DFT results

Crystal; Space group; Case; Theory; Remark; Result
hexagonal FrZnAs (francium zinc arsenide); No. 187; (11-20) surface, 6.4 Å thick layer; DFT-HSE06; -; "average distance from each atom to its closest neighbor 2.785 Å; vertical distance between the film's topmost and bottommost nuclei 5.439 Å; minimum nearest-neighbour distance 2.319 Å"
orthorhombic BeZn4Se3Te2; No. 44; (100) surface, 8.1 Å thick layer; DFT-HSE06; -; "average distance from each atom to its closest neighbor 2.411 Å; vertical distance between the film's topmost and bottommost nuclei 6.859 Å; minimum nearest-neighbour distance 2.162 Å"
tetragonal intermetallic Pd20Ag3Au; No. 139; -; DFT-HSE06; doubtful: it includes the strain energy of another functional's geometry; enthalpy of formation 0.0 eV atom⁻¹
tetragonal GaAl2P2As; No. 119; Pb incorporated on the Al sublattice, 10% Pb doping; r2SCAN+rVV10; -; "net μ_spin per cell 1 μB; maximum atom-resolved spin moment 0.136 μB"
orthorhombic CsBeBr3 (cesium beryllium bromide); No. 36; S incorporated on the Br sublattice (next to 2 Be), 1 in every 18 substituted; DFT-r2SCAN; -; "lattice parameter along the a axis 7.575 Å; lattice parameter b 14.19 Å; cell parameter along the c axis 6.261 Å; mean dopant-site bond length (CN = 2) 2.072 Å; change in average atomic volume -0.188 %"
tetragonal SrCaTi2N4 (strontium calcium titanium nitride); No. 99; neutral missing Ti atom (site 1 of 2), 32-atom cell, chemical potentials of the pure elements; DFT-HSE06; doubtful: it includes the strain energy of another functional's geometry; E_form 12.2 eV
orthorhombic intermetallic VAu2; No. 63; -; DFT-r2SCAN; -; magnetization M 0.7 μ_B/atom
tetragonal intermetallic MgIr4; No. 87; (110) surface, 17.2 Å thick layer; DFT-HSE06; -; density of states within about 0.2 eV of the Fermi energy 0.477 states/eV per atom